{"compound": "Ni₂PtCo₃FeMn", "space_group": "P2/m", "system": "+3.6% equibiaxial strain in (001), other strain components zero", "method": "HSE12", "total magnetic moment per atom [μ_B/atom]": 1.93}
{"compound": "MgCa₂O₃", "space_group": "P3̄m1", "method": "r²SCAN", "incompressibility [GPa]": 129}
{"compound": "Ga₂SeSTe", "space_group": "Cc", "method": "HSE06", "electron effective mass m* [m₀]": 0.39}
{"compound": "W2Sn3Se10", "space_group": "C2/m", "method": "r2SCAN+rVV10", "E_form [eV per atom]": -0.34}
{"compound": "ordered Ta₀.₂₅Nb₁.₇₅N", "space_group": "P3m1", "method": "PBEsol", "mean atomic volume [A^3/atom]": 13.4}
{"compound": "C₁₈H₈N₄O₂", "space_group": "C2/m", "method": "LDA", "remark": "doubtful", "electron effective mass m* [m₀]": 1.20}
{"compound": "Ti₂BiKO₆", "space_group": "R3", "method": "PBEsol", "E_form [eV per atom]": -2.48}
{"compound": "Ni₂Co₄Fe₂Mn", "space_group": "P3m1", "system": "lattice parameters set to MnFe₂Co₄Pd₂ values", "method": "HSE06", "total magnetic moment per atom [μ_B/atom]": 2.13}
{"compound": "wurtzite InAs", "system": "under uniaxial strain of +1% in the [0001] direction", "method": "r²SCAN", "mean ε_trans [%]": -0.212}
{"compound": "Ni₅EuAsP₂", "space_group": "Cmcm", "method": "PBE+U", "total magnetic moment per atom [μ_B/atom]": 0.78}
{"compound": "Zr₂HfN₂", "space_group": "Immm", "method": "HSE06", "calculated energy band gap [eV]": 0.00}
{"compound": "Fe₃B₂", "space_group": "P4/mbm", "system": "pressurized to 3 GPa", "method": "TASK", "mean density of states in a window of roughly ±0.2 eV centred on E_F [states/eV per atom]": 0.366, "spin polarization near the Fermi level [%]": -35.63, "maximum spin magnetic moment on a single atom [Bohr magnetons]": 2.669}